DFT results

Formula	System	Functional	Remark	Result
amorphous Al$_{2}$O$_{3}$ with 7.2×10¹⁴ OH/cm²	reaction O-H* + HfCp2Me2 → O-Hf(C5H5)Me2* + CpH (HfCp2Me2 = bis(cyclopentadienyl)dimethylhafnium), simulation cell cross-section 1.11 nm²	rev-vdW-DF2//r²SCAN+rVV10	r2SCAN+rVV10 missed its lab check on barriers; a lower path may exist; one patch of a glass that a learned potential made; the slab has a lower form	apparent barrier (transition state vs. separated reactants) -0.06 eV
amorphous Si3N4 with 4.3 NH2 and 4.3 NH per nm²	reaction N-H* + HfCp(NMe2)3 → N-Hf(C5H5)(NMe2)2* + HNMe2 (HfCp(NMe2)3 = (cyclopentadienyl)tris(dimethylamido)hafnium) at a full inhibitor layer of acetylacetone (enol) (bound by Hacac + NH2* → C5H7O2* + NH3; 3.4 per nm²), 1.16 nm² cell	rev-vdW-DF2//r²SCAN+rVV10	not checked against measurements; from a constrained structure, not a true saddle; its edge-sharing tetrahedra may be unusually reactive; one patch of a glass that a learned potential made; the slab has a lower form	apparent barrier (transition state vs. separated reactants) 7.37 eV; activation energy from the adsorbed state 7.93 eV; increase in TS energy caused by the inhibitor, relative to the uninhibited surface, each at its best site 7.67 eV
clean Ru(0001)	reaction Ta(NMe2)5 → Ta(NMe2)4* + NMe2* (Ta(NMe2)5 = pentakis(dimethylamido)tantalum) at a full inhibitor layer of butanethiol (bound by BuSH → C4H9S* + ½ H2; 5.7 per nm²), less one molecule per cell,, simulation cell cross-section 1.57 nm²	r²SCAN+rVV10	not checked against measurements; from a constrained structure, not a true saddle	apparent barrier (transition state vs. separated reactants) 5.79 eV; activation energy from the adsorbed state 6.48 eV; increase in TS energy caused by the inhibitor, relative to the uninhibited surface, each at its best site 8.11 eV
amorphous SiO$_{2}$ with 4.1×10¹⁴ OH/cm²	reaction [C2H3O2]* + HfCp(OMe)3 → OMe* + [C2H3O2]Hf(C5H5)(OMe)2 (HfCp(OMe)3 = (cyclopentadienyl)trimethoxohafnium) at a full inhibitor layer of acetic acid (bound by AcOH + OH* → C2H3O2* + H2O; 3.4 per nm²), simulation cell cross-section 1.45 nm²	optB88-vdW//r²SCAN+rVV10	not checked against measurements; one patch of a glass that a learned potential made; the slab has a lower form	apparent barrier (transition state vs. separated reactants) -0.23 eV; activation energy from the adsorbed state 0.80 eV; E(adsorbed products) − E(separated reactants) -1.54 eV; E(separated products) − E(separated reactants) -0.36 eV